Simulation summary

Q: What does N12 give for BaCu₂P₄ (Fddd) (remark: doubtful: it includes the strain energy of another functional's geometry)?
A: The formation energy is -0.5 eV/atom.

Task: estimate the BLYP result for Y₂RhSi₂ (P4/mbm) (remark: doubtful: it includes the strain energy of another functional's geometry).
Answer: formation energy -0.8 eV/atom

Q: What does GGA-PBEsol give for MgLa₂FeSe₃S₃ (R3)?
A: The formation energy is -1.3 eV/atom.

Q: What does MACE-MPA-0 (machine-learned potential) give for Y2Fe3RuAs2P2 (C2)?
A: The formation energy is -0.8 eV/atom.

Task: estimate the r2SCAN+rVV10 result for HfPdNiAl (P3̄m1).
Answer: formation energy -0.7 eV/atom

Task: estimate the vdW-DF-C09 result for Li₂TlCl₃ (Immm).
Answer: formation energy -1.8 eV/atom

Task: estimate the r2SCAN+SOC result for SrAgZn₂In (Imm2) (remark: doubtful: it includes the strain energy of another functional's geometry).
Answer: formation energy -0.3 eV/atom

Q: What does optPBE-vdW give for WMo4Rh5 (P4/mmm)?
A: The formation energy is -0.2 eV/atom.

Task: estimate the HSE result for RbLiTeCl₆ (P312).
Answer: formation energy -1.3 eV/atom

Task: estimate the AM05 result for BaSrMgS2Br2 (Cmcm) (remark: doubtful: it includes the strain energy of another functional's geometry).
Answer: formation energy -2.0 eV/atom

Q: What does GGA-PBEsol give for Cs₄AcY₃Te₈ (C2/m)?
A: The formation energy is -1.4 eV/atom.

Task: estimate the r2SCAN+rVV10 result for NaAg₃ZrSe₂S₂ (Cmm2).
Answer: formation energy -0.8 eV/atom